Computed values

wurtzite GaN in P63mc, Cd on Ga's site next to Mn on Ga's site, charge +1, spin 1, about Cs symmetry, nucleus: Ga with 4 N at 1.92 to 2.01 Å, 3.22 Å from the atom with the most spin, mean of 2 alike; hybrid DFT (HSE06) (remark: the isotropic part lacks core polarization); smallest-magnitude principal value of the ⁶⁹Ga hyperfine tensor 25.7 MHz; intermediate-magnitude principal value of the ⁶⁹Ga hyperfine tensor 26.0 MHz; largest-magnitude principal value of the ⁶⁹Ga hyperfine tensor 31.7 MHz